Calculated properties

Rh2CuAl9 (P-3m1) / HSE12s / volume: 14.5 Å³/atom
MoCo (P4/mmm), -2% biaxial strain in the (001) plane / LDA / volume: 11.9 Å³/atom
LaZn3Ga (I4mm) / HSE06 / volume: 19.9 Å³/atom
Sc4Se3SCl4 (Fmm2) / LDA / volume: 22.6 Å³/atom
TiPtSe3Te (P3m1) / r2SCAN+D3(BJ) / volume: 23.0 Å³/atom
Ba2AgAs (R-3m) / PET-OMat-S+D3(BJ) (machine-learned potential) / volume: 39.1 Å³/atom
Al4P2AsSb (Amm2) / PET-OMAD-S (machine-learned potential) / volume: 23.0 Å³/atom
PtCu5 (P2/m) / EAM (force field) / volume: 11.7 Å³/atom